Relaxed structures from a DFT study of interstitial H near the interface of HfO2/SiO2 on Si(110)

They can include metastable forms and reference structures, such as a clean host or a free molecule. Learned potentials proposed many of the starting structures, and made any amorphous part.

A periodic cell (H5Hf34O130Si122, charge -1), relaxed in r2SCAN:
291
Lattice="10.8885 0 0 0 11.549 0 -0.6497 0.8591 35.8661" pbc="T T T"
Si 2.414 5.841 0.161
Si 6.722 7.957 0.247
Si 2.554 9.852 0.244
Si 6.767 3.945 0.335
Si 8.031 5.981 0.267
Si 1.19 7.896 0.311
Si 7.918 10.019 0.323
Si 1.238 0.214 0.55
Si 6.507 0.358 0.502
Si 8.11 2.033 0.506
Si 2.597 2.121 0.459
Si 1.118 3.928 0.521
Si 3.938 5.947 2.071
Si 5.317 7.892 2.172
Si 3.897 9.784 2.216
Si 5.366 4.052 2.263
Si 9.347 5.961 2.264
Si 10.736 7.897 2.275
Si 9.342 9.835 2.252
Si 5.192 0.19 2.379
Si 10.777 0.154 2.442
Si 9.446 2.083 2.404
Si 3.941 2.164 2.368
Si 10.709 4.038 2.432
Si 2.606 5.967 4.108
Si 6.653 0.168 4.219
Si 7.999 2.101 4.249
Si 6.673 4.053 4.221
Si 8.022 5.977 4.206
Si 1.202 7.872 4.203
Si 6.631 7.876 4.151
Si 2.58 9.776 4.195
Si 8.009 9.79 4.195
Si 1.258 0.17 4.299
Si 2.558 2.141 4.269
Si 1.218 4.071 4.297
Si 5.294 0.181 6.125
Si 5.304 4.042 6.136
Si 3.934 5.958 6.087
Si 9.372 5.969 6.142
Si 5.297 7.874 6.089
Si 10.757 7.873 6.148
Si 3.947 9.795 6.125
Si 9.376 9.792 6.13
Si 10.737 0.177 6.161
Si 3.947 2.118 6.165
Si 9.379 2.114 6.174
Si 10.739 4.05 6.217
Si 6.624 7.87 8.026
Si 7.993 9.791 8.049
Si 1.245 11.733 8.034
Si 6.647 11.734 8.038
Si 2.6 2.115 8.101
Si 8.015 2.115 8.104
Si 1.231 4.033 8.138
Si 6.646 4.033 8.076
Si 2.603 5.941 8.062
Si 8.004 5.962 8.054
Si 1.251 7.873 8.059
Si 2.597 9.805 8.07
Si 9.418 5.96 9.932
Si 5.246 7.865 9.941
Si 9.406 9.789 9.935
Si -0.165 11.725 9.879
Si 9.43 2.124 10.01
Si 5.312 4.004 10.024
Si 3.919 5.91 10.046
Si -0.119 7.881 9.965
Si 3.924 9.819 10.038
Si 5.297 11.74 9.951
Si 3.905 2.114 10.073
Si -0.124 4.056 10.079
Si 6.723 7.856 11.744
Si 8.059 5.94 11.817
Si 1.144 11.747 11.771
Si 6.757 11.723 11.771
Si 6.786 3.974 11.881
Si 1.253 7.867 11.882
Si 8.064 9.774 11.857
Si 2.467 2.132 11.976
Si 8.124 2.051 11.966
Si 2.548 5.936 12.013
Si 2.53 9.847 11.983
Si 1.079 4.025 12.139
Si 5.202 0.506 13.42
Si 5.259 4.011 13.61
Si 5.397 8.05 13.623
Si 4.164 9.999 13.703
Si -0.182 11.644 13.681
Si 9.283 5.971 13.807
Si 4.125 6.069 13.78
Si -0.095 7.78 13.777
Si 9.439 9.653 13.786
Si 3.652 2.23 13.965
Si 9.234 1.883 14.107
Si 10.467 3.978 14.154
H 5.988 0.643 14.66
H 3.216 1.012 14.726
O 1.115 11.615 14.726
H 8.303 6.19 14.91
O 6.342 8.337 14.946
O 0.786 7.856 15.199
O 3.158 3.203 15.3
O 5.634 4.075 15.273
O 8.724 9.361 15.258
O 3.936 9.839 15.35
O 8.247 1.489 15.407
O 3.647 5.811 15.376
O 0.253 4.247 15.676
Si 4.138 4.334 15.934
Si 7.247 9.246 15.911
O 6.817 10.801 16.136
Si 1.171 11.465 16.312
Si 7.594 0.601 16.615
Si 0.926 8.597 16.614
O 0.34 10.112 16.642
Si 3.462 9.932 16.86
O 0.484 1.179 16.986
O 2.628 11.318 16.989
O 2.467 8.662 17.108
Si -0.12 4.505 17.21
O 7.181 8.497 17.337
O 9.419 5.4 17.372
O 6.521 1.445 17.523
O 4.149 4.218 17.538
O 8.765 11.672 17.646
O 0.058 7.881 17.75
O 10.406 3.176 18.056
O 1.077 5.222 18.053
O 4.53 9.932 18.089
Si 0.484 1.94 18.385
Si 8.643 5.767 18.715
O 7.051 5.887 18.653
O 1.948 2.335 18.991
Si 6.515 1.821 19.103
O 8.974 7.348 19.161
Hf 6.845 7.948 19.156
Si 10.493 7.971 19.273
O 7.316 3.18 19.357
Hf 3.651 3.752 19.352
Hf 9.132 11.134 19.477
O -0.088 1.012 19.629
Si 4.216 9.489 19.633
O 5.002 2.082 19.746
Si 1.235 5.516 19.66
O 4.764 7.911 19.659
O 2.817 5.596 19.923
O 7.714 9.632 19.872
O 7.258 0.626 19.966
O 10.389 9.431 19.97
O 9.001 5.01 20.106
O 0.533 6.928 20.089
O 2.718 9.792 20.113
O 0.576 4.31 20.517
O 5.016 4.785 20.535
Hf 6.995 4.568 20.732
O 5.216 10.135 20.731
O 6.69 6.735 21.017
Hf 1.607 1.498 21.06
O 2.99 2.974 21.156
Hf 4.473 6.648 21.406
O 9.036 11.302 21.522
Hf 6.904 10.776 21.578
O 3.17 12.041 21.761
Hf 10.087 4.675 21.938
Hf 4.588 2.112 21.963
O 3.079 7.977 22.024
O 0.718 11.216 21.99
O 6.391 3.062 22.061
O 9.531 7.459 22.105
Hf 2.478 10.013 22.119
Hf 9.983 9.443 22.225
O 8.062 5.035 22.543
O 7.778 9.229 22.594
O 5.652 12.013 22.62
O 9.444 2.886 22.694
O 1.011 2.168 22.834
O 3.391 5.591 22.811
Hf 7.714 7.143 22.81
O 0.936 8.797 22.939
O 0.514 5.563 23.004
O 5.589 7.415 23.107
Hf 10.136 0.885 23.22
Hf 1.776 6.998 23.452
O 3.755 2.888 23.728
Hf 7.577 2.92 23.746
O 3.775 10.039 23.744
O 8.229 0.982 23.889
O 9.785 10.499 23.89
O 5.971 4.692 24.445
Hf 4.004 4.825 24.527
Hf 4.857 8.508 24.612
O 6.273 10.138 24.633
Hf 4.964 11.69 24.567
Hf 1.898 2.296 24.737
O 6.048 1.884 24.794
O 8.321 6.748 24.756
O 3.309 7.15 24.848
O 0.179 1.147 25.009
O 3.12 0.771 25.257
O 2.066 4.278 25.266
O 0.667 6.82 25.367
Hf 8.267 10.557 25.394
O 7.953 3.532 25.648
Hf 7.139 5.461 26.008
O 5.854 7.096 25.996
O 9.709 9.239 26.002
Hf 9.782 7.357 26.121
O 8.86 12.043 26.484
O 3.88 5.419 26.641
O 4.493 9.249 26.599
O 5.26 11.818 26.635
Hf 6.443 2.354 26.736
Hf 1.737 5.681 26.793
O 1.589 2.053 26.884
Hf -0.118 12.073 27.044
O 7.365 9.839 27.064
O 4.393 2.574 27.176
O 8.566 6.151 27.332
Hf 3.248 0.801 27.406
O 6.222 4.286 27.401
O 1.73 10.844 27.374
Hf 4.446 7.346 27.451
O 0.13 4.674 27.561
O 2.431 7.55 27.606
Hf 5.721 10.211 27.912
O -0.143 7.428 27.99
Hf 1.111 9.047 28.258
Hf 4.386 4.186 28.411
O 6.804 1.659 28.521
O -0.441 1.759 28.483
O 2.446 4.562 28.469
O -0.517 10.455 28.462
Hf 1.028 3.047 28.697
O 5.351 8.505 28.932
Hf 9.763 5.681 28.972
O 4.887 6.065 29.021
O 4.291 11.445 29.014
O 2.627 1.841 29.261
O 8.024 11.3 29.645
O 8.246 4.63 29.727
Si 9.488 10.636 29.817
Si 7.301 1.168 29.964
O 0.185 4.347 30.124
O 1.726 8.977 30.07
O 4.685 3.3 30.299
O 9.175 9.165 30.308
Hf 4.1 1.147 30.589
O 8.339 2.196 30.626
O 9.742 6.743 30.647
Hf 5.348 7.218 30.628
O 6.026 0.919 30.918
O -0.486 11.466 30.855
O 7.216 7.522 31.043
Si 8.168 3.747 31.071
Si 8.776 7.897 31.201
O 3.985 8.405 31.363
Si 2.389 8.482 31.481
O 0.421 2.304 31.605
Si 0.051 3.891 31.692
Si 5.185 4.044 31.704
O 4.816 5.591 31.702
O 6.784 3.903 31.88
O 1.802 7.024 31.873
Si -0.228 0.887 32.105
O 9.39 4.081 32.108
O 3.286 11.756 32.105
O 1.112 4.643 32.647
O 8.997 8.344 32.741
O 1.981 9.492 32.663
O 4.417 3.086 32.792
O 9.281 1.109 32.91
Si 2.274 11.013 33.127
O 0.856 11.776 33.087
Si 1.296 6.187 33.153
O -0.175 6.621 33.628
Si 9.59 7.677 34.068
Si 4.362 3.04 34.427
O 2.283 6.404 34.441
Si 8.972 1.145 34.49
O 2.752 10.937 34.684
O 8.149 2.485 34.902
O 2.819 3.047 34.909
O 5.126 4.392 34.923
O 8.434 6.874 34.863
H 5.171 8.786 34.92
O 8.195 11.318 34.88
O 5.052 1.671 34.969
O -0.616 8.826 34.981
O -0.494 1.254 35.209
H -0.474 4.613 35.245

A periodic cell (H5Hf34O130Si122, charge +1), relaxed in r2SCAN:
291
Lattice="10.8885 0 0 0 11.549 0 -0.6497 0.8591 35.8661" pbc="T T T"
Si 2.395 5.846 0.155
Si 6.704 7.967 0.243
Si 2.539 9.861 0.238
Si 6.754 3.955 0.326
Si 8.014 5.993 0.25
Si 1.178 7.905 0.306
Si 7.897 10.027 0.327
Si 1.224 0.221 0.547
Si 6.492 0.368 0.513
Si 8.094 2.043 0.503
Si 2.577 2.13 0.453
Si 1.098 3.935 0.521
Si 3.921 5.957 2.068
Si 5.299 7.902 2.168
Si 3.882 9.796 2.212
Si 5.35 4.065 2.257
Si 9.33 5.973 2.253
Si 10.719 7.908 2.272
Si 9.324 9.845 2.258
Si 5.175 0.202 2.392
Si 10.757 0.164 2.438
Si 9.43 2.094 2.406
Si 3.928 2.177 2.36
Si 10.688 4.05 2.431
Si 2.587 5.982 4.102
Si 6.612 7.888 4.147
Si 6.635 0.182 4.233
Si 7.979 2.116 4.249
Si 6.656 4.069 4.212
Si 8.004 5.992 4.193
Si 1.185 7.887 4.198
Si 2.563 9.79 4.186
Si 7.987 9.803 4.2
Si 1.243 0.182 4.29
Si 2.539 2.154 4.253
Si 1.204 4.084 4.292
Si 5.276 0.198 6.141
Si 10.717 0.191 6.146
Si 3.929 2.135 6.145
Si 5.283 4.06 6.123
Si 3.91 5.976 6.084
Si 9.358 5.985 6.124
Si 5.276 7.888 6.084
Si 10.736 7.892 6.139
Si 3.931 9.811 6.115
Si 9.354 9.808 6.135
Si 9.365 2.128 6.17
Si 10.72 4.066 6.207
Si 1.22 0.194 8.017
Si 7.991 5.982 8.031
Si 6.611 7.884 8.014
Si 6.629 0.205 8.063
Si 2.568 2.132 8.066
Si 7.999 2.13 8.103
Si 1.206 4.052 8.132
Si 6.636 4.053 8.051
Si 2.574 5.966 8.059
Si 1.223 7.904 8.052
Si 2.58 9.821 8.053
Si 7.97 9.808 8.058
Si 9.407 6.004 9.904
Si 5.255 7.877 9.938
Si 10.689 11.723 9.859
Si 3.888 2.146 10.017
Si 9.412 2.13 10.017
Si 5.299 4.038 9.99
Si 3.904 5.935 10.028
Si -0.138 7.92 9.964
Si 3.929 9.816 10.004
Si 9.345 9.812 9.976
Si 5.263 11.757 9.976
Si -0.166 4.084 10.068
Si 1.213 11.715 11.671
Si 6.828 4.05 11.804
Si 8.088 6.012 11.801
Si 6.685 7.879 11.784
Si 8.052 2.065 11.948
Si 2.376 2.191 11.861
Si 1.247 7.872 11.869
Si 8.016 9.829 11.937
Si 6.637 11.762 11.874
Si 2.546 5.944 12.001
Si 2.577 9.813 11.956
Si 1.011 4.08 12.132
Si 5.356 4.11 13.538
Si 5.137 0.443 13.637
Si 3.825 2.349 13.617
Si 0.107 11.423 13.647
Si 5.385 8.007 13.698
Si 4.059 6.016 13.825
Si 9.257 6.073 13.821
Si -0.044 7.803 13.792
Si 4.105 9.922 13.782
Si 9.444 9.647 13.852
H 10.237 1.241 13.977
Si 8.974 2.185 14.156
Si 10.444 4.109 14.187
O 1.347 11.696 14.693
H 5.856 0.728 14.88
H 8.277 6.292 14.921
O 6.382 8.331 14.961
O 3.276 2.787 15.141
O 5.628 3.952 15.204
O 0.853 7.85 15.195
O 3.501 5.477 15.311
O 8.766 9.338 15.315
O 8.196 1.505 15.415
O 3.857 9.713 15.405
O 0.27 4.269 15.675
Si 4.104 4.032 15.869
Si 7.274 9.225 15.964
O 6.844 10.791 16.102
Si 1.281 11.505 16.303
O 0.416 10.152 16.483
Si 0.927 8.614 16.616
Si 7.586 0.581 16.663
O 0.543 1.199 16.944
Si 3.464 9.889 16.946
O 2.711 11.329 17.011
Si -0.127 4.514 17.224
O 2.429 8.66 17.218
O 9.398 5.386 17.356
O 7.192 8.487 17.37
O 6.501 1.411 17.542
O 4.057 3.918 17.451
O 8.793 11.67 17.628
O -0.046 7.971 17.697
O 10.415 3.158 18.023
O 1.065 5.259 18.019
O 4.565 9.897 18.126
Si 0.493 1.927 18.38
O 7.045 5.888 18.638
Si 8.634 5.754 18.717
O 1.943 2.319 18.997
Si 6.505 1.803 19.133
O 8.981 7.325 19.178
Hf 6.85 7.932 19.217
O 7.304 3.167 19.34
Si 10.481 7.988 19.259
Hf 3.657 3.719 19.376
Hf 9.122 11.125 19.501
O -0.088 0.982 19.595
Si 1.255 5.539 19.632
O 4.774 7.89 19.684
Si 4.243 9.469 19.688
O 4.999 2.054 19.768
O 2.84 5.576 19.859
O 7.726 9.624 19.883
O 7.26 0.608 19.975
O 0.589 6.977 20.02
O 10.39 9.442 19.961
O 8.999 4.977 20.09
O 2.746 9.804 20.134
O 0.578 4.35 20.485
O 5.028 4.779 20.519
Hf 7.003 4.546 20.742
O 5.254 10.103 20.773
O 6.719 6.718 21.02
Hf 1.614 1.459 21.073
O 2.993 2.956 21.147
Hf 4.495 6.637 21.449
O 9.049 11.297 21.526
Hf 6.926 10.774 21.636
O 3.18 12.03 21.791
Hf 10.101 4.656 21.937
Hf 4.587 2.109 22.008
O 3.093 7.965 22.025
O 0.726 11.197 21.987
O 6.397 3.053 22.063
O 9.557 7.444 22.092
Hf 10.008 9.433 22.237
Hf 2.496 9.996 22.154
O 8.082 5.024 22.539
O 7.809 9.211 22.599
O 5.654 12.009 22.635
O 9.453 2.872 22.692
O 1.022 2.157 22.827
O 3.401 5.571 22.811
Hf 7.749 7.126 22.825
O 0.528 5.542 23
O 0.954 8.782 22.955
O 5.617 7.401 23.11
Hf 10.146 0.879 23.239
Hf 1.785 6.977 23.469
O 3.757 2.891 23.737
Hf 7.583 2.907 23.758
O 3.788 10.019 23.767
O 8.229 0.966 23.873
O 9.799 10.49 23.893
O 5.984 4.681 24.449
Hf 4.018 4.837 24.555
Hf 4.888 8.491 24.635
O 6.297 10.123 24.621
Hf 4.975 11.675 24.592
O 6.053 1.875 24.796
Hf 1.908 2.295 24.754
O 8.344 6.735 24.76
O 3.339 7.122 24.84
O 0.186 1.15 25.015
O 3.133 0.767 25.263
O 2.08 4.277 25.281
O 0.689 6.81 25.365
Hf 8.283 10.533 25.414
O 7.966 3.517 25.651
Hf 7.157 5.445 26.021
O 5.868 7.08 26.004
O 9.732 9.223 26.009
Hf 9.804 7.342 26.131
O 8.87 12.032 26.484
O 4.523 9.24 26.609
O 5.282 11.807 26.646
Hf 6.449 2.342 26.746
O 3.891 5.417 26.658
Hf 1.746 5.678 26.82
O 1.597 2.044 26.89
O 7.377 9.813 27.068
Hf -0.107 12.064 27.056
O 4.4 2.566 27.177
O 8.581 6.142 27.338
Hf 3.257 0.792 27.419
O 6.232 4.277 27.404
O 1.74 10.838 27.382
Hf 4.466 7.339 27.472
O 0.14 4.659 27.571
O 2.454 7.551 27.614
Hf 5.745 10.202 27.936
O -0.111 7.402 27.989
Hf 1.123 9.041 28.268
Hf 4.396 4.174 28.422
O -0.431 1.746 28.496
O 6.8 1.663 28.536
O 2.457 4.554 28.483
O -0.51 10.445 28.466
Hf 1.036 3.039 28.706
Hf 9.771 5.665 28.985
O 4.902 6.053 29.036
O 5.367 8.498 28.95
O 4.3 11.433 29.021
O 2.638 1.83 29.264
O 8.016 11.292 29.631
O 8.252 4.619 29.737
Si 9.478 10.622 29.813
Si 7.301 1.16 29.974
O 0.192 4.332 30.137
O 1.729 8.973 30.082
O 4.688 3.287 30.309
O 9.15 9.148 30.286
Hf 4.105 1.135 30.596
O 8.344 2.184 30.636
Hf 5.353 7.204 30.647
O 9.754 6.737 30.653
O 6.029 0.906 30.931
O -0.505 11.446 30.865
Si 8.17 3.735 31.08
O 7.221 7.495 31.07
Si 8.778 7.887 31.198
O 3.988 8.393 31.377
Si 2.393 8.474 31.491
O 0.418 2.288 31.622
Si 0.05 3.875 31.704
Si 5.188 4.034 31.711
O 4.814 5.579 31.719
O 6.785 3.891 31.891
O 1.799 7.016 31.882
Si -0.24 0.872 32.109
O 9.39 4.069 32.12
O 3.274 11.755 32.113
O 1.104 4.635 32.666
O 9.015 8.355 32.732
O 1.986 9.479 32.681
O 4.415 3.077 32.801
O 9.268 1.101 32.916
Si 2.264 11.006 33.128
O 0.836 11.755 33.1
Si 1.291 6.18 33.157
O -0.172 6.624 33.655
Si 9.587 7.685 34.062
Si 4.343 3.043 34.428
Si 8.956 1.149 34.489
O 2.278 6.398 34.453
O 2.743 10.943 34.691
O 8.13 2.487 34.907
O 2.8 3.057 34.911
O 5.104 4.396 34.933
O 8.42 6.89 34.856
H 5.141 8.804 34.926
O 8.183 11.324 34.897
O 5.024 1.677 34.995
O 10.252 8.835 34.993
O -0.515 1.269 35.22
H -0.507 4.618 35.258

A periodic cell (H5Hf34O130Si122, net moment 1 μB), relaxed in r2SCAN:
291
Lattice="10.8885 0 0 0 11.549 0 -0.6497 0.8591 35.8661" pbc="T T T"
Si 2.413 5.867 0.173
Si 6.769 3.978 0.331
Si 8.029 6.017 0.264
Si 1.193 7.924 0.319
Si 6.722 7.994 0.256
Si 2.553 9.882 0.255
Si 7.921 10.052 0.343
Si 6.514 0.391 0.528
Si 8.114 2.068 0.51
Si 2.598 2.153 0.468
Si 1.117 3.958 0.54
Si 1.241 0.247 0.556
Si 3.94 5.985 2.08
Si 5.317 7.93 2.18
Si 3.901 9.824 2.224
Si 5.37 4.091 2.262
Si 9.345 5.998 2.265
Si 10.734 7.932 2.281
Si 9.341 9.871 2.273
Si 5.196 0.228 2.406
Si 10.774 0.19 2.446
Si 9.444 2.118 2.414
Si 3.949 2.203 2.371
Si 10.703 4.075 2.447
Si 2.602 6.006 4.113
Si 6.671 4.093 4.221
Si 8.019 6.017 4.205
Si 1.2 7.912 4.207
Si 6.627 7.914 4.16
Si 2.578 9.815 4.197
Si 8.005 9.828 4.214
Si 1.26 0.21 4.298
Si 6.651 0.206 4.252
Si 7.996 2.14 4.257
Si 2.556 2.181 4.26
Si 1.217 4.11 4.308
Si 3.946 2.158 6.149
Si 5.292 4.082 6.126
Si 3.922 5.997 6.096
Si 9.37 6.01 6.138
Si 5.285 7.908 6.092
Si 10.748 7.913 6.148
Si 3.942 9.831 6.13
Si 9.376 9.837 6.144
Si 5.282 0.215 6.158
Si 10.732 0.216 6.153
Si 9.379 2.153 6.175
Si 10.73 4.089 6.22
Si 1.229 0.209 8.03
Si 7.993 6 8.039
Si 6.623 7.915 8.017
Si 6.631 0.219 8.081
Si 2.574 2.145 8.06
Si 8.004 2.14 8.1
Si 1.211 4.067 8.148
Si 6.645 4.068 8.054
Si 2.586 5.977 8.068
Si 1.229 7.914 8.067
Si 2.587 9.833 8.069
Si 7.986 9.828 8.059
Si 9.406 5.999 9.915
Si 5.26 7.896 9.933
Si 10.685 11.73 9.861
Si 3.894 2.148 10.008
Si 9.39 2.121 10.021
Si 5.307 4.037 9.998
Si 3.934 5.951 10.026
Si -0.146 7.918 9.972
Si 3.916 9.828 10.036
Si 9.348 9.818 9.979
Si 5.263 11.757 9.998
Si -0.179 4.07 10.075
Si 2.297 2.173 11.785
Si 6.846 4.015 11.802
Si 8.085 5.99 11.816
Si 6.707 7.878 11.767
Si 1.096 11.708 11.754
Si 1.234 7.86 11.88
Si 6.669 11.766 11.883
Si 8.108 2.058 11.99
Si 2.544 5.937 11.963
Si 2.513 9.832 11.969
Si 8.041 9.82 11.955
Si 0.991 4.089 12.143
Si 3.87 2.319 13.411
Si 5.345 4.112 13.512
Si 5.149 0.412 13.645
Si 5.389 8.011 13.658
Si -0.144 11.726 13.71
Si 4.058 6.037 13.774
Si 9.271 5.994 13.832
Si -0.072 7.768 13.795
Si 4.074 9.907 13.754
Si 9.501 9.684 13.86
Si 9.189 1.895 14.129
Si 10.409 3.969 14.144
O 1.229 0.37 14.696
H 5.76 0.769 14.932
H 8.273 6.208 14.919
O 6.357 8.31 14.955
O 3.21 2.835 15.107
H 2.248 2.811 15.24
O 5.568 3.889 15.202
O 0.859 7.77 15.195
O 3.493 5.526 15.305
O 8.755 9.333 15.305
O 8.205 1.456 15.417
O 3.843 9.67 15.386
O 0.301 4.145 15.661
Si 4.117 4.139 15.888
Si 7.267 9.211 15.931
O 6.812 10.766 16.105
Si 1.241 11.514 16.251
O 0.43 10.127 16.364
Si 7.585 0.555 16.633
Si 0.925 8.596 16.571
Si 3.441 9.894 16.912
O 2.693 11.34 16.931
O 0.506 1.132 17.036
Si -0.125 4.468 17.19
O 2.408 8.669 17.224
O 9.41 5.36 17.335
O 3.99 3.914 17.443
O 7.177 8.473 17.353
O 6.5 1.38 17.543
O 8.763 11.621 17.647
O -0.065 8.008 17.677
O 1.065 5.231 17.989
O 10.41 3.149 18.052
O 4.526 9.917 18.115
Si 0.464 1.908 18.43
O 7.05 5.858 18.627
Si 8.642 5.732 18.693
O 1.929 2.293 19.026
Si 6.5 1.777 19.123
O 8.979 7.307 19.156
Hf 6.851 7.914 19.181
Si 10.474 7.988 19.233
O 7.298 3.143 19.34
Hf 3.641 3.701 19.395
Hf 9.105 11.113 19.505
Si 1.248 5.531 19.598
O -0.123 0.993 19.663
O 4.773 7.891 19.67
Si 4.224 9.469 19.669
O 4.993 2.043 19.766
O 2.834 5.565 19.842
O 7.704 9.601 19.89
O 7.247 0.592 19.989
O 0.586 6.971 19.983
O 10.372 9.428 19.968
O 8.999 4.964 20.078
O 2.727 9.79 20.135
O 0.58 4.352 20.473
O 5.023 4.768 20.506
Hf 7.003 4.533 20.726
O 5.221 10.106 20.77
O 6.709 6.699 21.011
Hf 1.611 1.442 21.091
O 2.993 2.948 21.162
Hf 4.5 6.632 21.434
O 9.031 11.273 21.543
Hf 6.909 10.742 21.626
O 3.182 12.017 21.802
Hf 10.102 4.649 21.922
Hf 4.594 2.093 22.01
O 3.095 7.953 22.023
O 0.727 11.185 21.997
O 6.393 3.047 22.061
O 9.554 7.423 22.084
Hf 9.998 9.416 22.235
Hf 2.496 9.982 22.151
O 8.081 5.007 22.529
O 7.806 9.188 22.603
O 5.661 11.996 22.639
O 9.454 2.861 22.68
O 1.021 2.149 22.839
O 3.409 5.561 22.803
Hf 7.744 7.107 22.814
O 0.951 8.766 22.949
O 0.529 5.53 22.992
O 5.615 7.397 23.103
Hf 10.142 0.866 23.241
Hf 1.787 6.964 23.461
O 3.759 2.882 23.739
Hf 7.588 2.905 23.751
O 3.792 10.009 23.768
O 8.24 0.969 23.898
O 9.797 10.476 23.896
O 5.986 4.681 24.445
Hf 4.02 4.829 24.549
Hf 4.89 8.483 24.633
O 6.301 10.116 24.624
Hf 4.98 11.667 24.594
O 6.052 1.872 24.79
Hf 1.912 2.286 24.761
O 8.348 6.724 24.752
O 3.343 7.113 24.833
O 0.191 1.136 25.019
O 3.138 0.758 25.268
O 2.083 4.271 25.28
O 0.695 6.799 25.36
Hf 8.288 10.528 25.418
O 7.967 3.515 25.646
Hf 7.161 5.443 26.018
O 5.873 7.078 26.003
O 9.733 9.213 26.012
Hf 9.809 7.332 26.125
O 8.878 12.021 26.494
O 4.525 9.236 26.609
O 5.293 11.806 26.648
Hf 6.449 2.341 26.74
O 3.895 5.413 26.657
Hf 1.751 5.672 26.82
O 1.602 2.04 26.896
O 7.379 9.806 27.07
Hf -0.1 12.061 27.061
O 4.402 2.565 27.175
O 8.587 6.136 27.333
Hf 3.264 0.79 27.425
O 6.233 4.276 27.4
O 1.747 10.834 27.387
Hf 4.471 7.334 27.473
O 0.147 4.654 27.572
O 2.459 7.546 27.613
Hf 5.748 10.197 27.938
O -0.104 7.397 27.982
Hf 1.126 9.037 28.27
Hf 4.403 4.171 28.427
O -0.426 1.747 28.497
O 6.803 1.681 28.535
O 2.464 4.548 28.483
O -0.504 10.441 28.471
Hf 1.04 3.037 28.719
O 5.375 8.492 28.949
Hf 9.777 5.668 28.987
O 4.906 6.05 29.037
O 4.309 11.433 29.023
O 2.644 1.827 29.266
O 8.019 11.302 29.613
O 8.258 4.621 29.734
Si 9.477 10.625 29.813
Si 7.307 1.168 29.969
O 0.2 4.345 30.137
O 1.731 8.968 30.082
O 4.692 3.287 30.313
O 9.13 9.154 30.28
Hf 4.113 1.136 30.605
O 8.35 2.189 30.632
O 9.755 6.749 30.644
Hf 5.357 7.2 30.654
O 6.039 0.906 30.928
O -0.514 11.451 30.866
Si 8.176 3.739 31.081
O 7.223 7.491 31.08
Si 8.779 7.894 31.205
O 3.992 8.396 31.368
Si 2.396 8.474 31.496
O 0.422 2.294 31.6
Si 0.059 3.884 31.706
Si 5.191 4.033 31.72
O 4.814 5.578 31.718
O 6.79 3.897 31.886
O 1.807 7.016 31.884
Si -0.237 0.881 32.108
O 9.398 4.077 32.115
O 3.287 11.752 32.111
O 1.112 4.64 32.666
O 9.029 8.37 32.731
O 1.994 9.486 32.678
O 4.425 3.076 32.806
O 9.28 1.122 32.92
Si 2.272 11.011 33.135
O 0.849 11.764 33.082
Si 1.295 6.187 33.168
O -0.176 6.628 33.637
Si 9.6 7.701 34.069
Si 4.36 3.057 34.443
Si 8.979 1.173 34.501
O 2.28 6.415 34.456
O 2.748 10.954 34.692
O 8.153 2.513 34.909
O 2.815 3.079 34.916
O 5.128 4.412 34.923
O 8.428 6.917 34.858
H 5.168 8.833 34.932
O 8.209 11.348 34.907
O 5.041 1.692 35.003
O -0.604 8.849 34.981
O -0.48 1.295 35.206
H -0.479 4.644 35.267
